DFT results

| Compound | Space group | Theory | Result |
|---|---|---|---|
| Ca-Ag-In compound CaAg5In7 | Imm2 | r2SCAN meta-GGA | unscreened plasma energy of free electrons 4.88 eV; lowest plasmon 10.61 eV; plasmonic quality −ε1/ε2 at 633 nm 0.92; sunlight absorbed by an opaque piece 24 %; daylight through a 10 nm film 17 %; width of hyperbolic range 0.00 eV |
| plutonium tantalum nitride (PuTaN3) | Pnma | r²SCAN shifted to the HSE06 gap | calculated onset above band gap 0.10 eV; onset of direct absorption at 10 per μm 1.84 eV; direct absorption at 589 nm 26 per μm; efficiency of an ideal solar cell 0.5 μm thick by direct absorption 29.8 % |